Simulation summary

r2SCAN gives BN in P63mc (wurtzite structure, in shear on (0001) along [1-100], other stresses relaxed) a distance between the B-N neighbours that the load stretches most (at 17.5% shear strain) of 1.656 Å, a distance between the B-N neighbours that the load stretches most (at 21% shear strain) of 1.681 Å and a distance between the B-N neighbours that the load stretches most (at 24.5% shear strain) of 1.709 Å.